Calculated properties

| Formula | Space group | Functional | Wavenumber of the lowest-lying optical phonon at the Brillouin zone centre (negative if imaginary) [cm⁻¹] |
|---|---|---|---|
| orthorhombic TaNb | Cmmm, #65 | PET-OMAD-S (machine-learned potential) | 97.33 |